Q: What does r2SCAN+rVV10 give for MoPt2Se2S3Te (P1)?
A: The average distance from S to its 3 nearest neighbors is 2.427 angstrom.

Q: What does rev-vdW-DF2 give for Zn2In4Se7S (Pm)?
A: The average distance from S to its 3 nearest neighbors is 2.593 angstrom and the average distance from Se to its 3 nearest neighbors is 2.623 angstrom.

Task: estimate the r2SCAN+rVV10 result for MnPtS4 (P2/m).
Answer: average distance from S to its 3 nearest neighbors 2.371 angstrom

Q: What does r²SCAN give for BiSc3Se4S2 (P2_1/m)?
A: The average distance from S to its 3 nearest neighbors is 2.623 angstrom and the average distance from Se to its 3 nearest neighbors is 2.752 angstrom.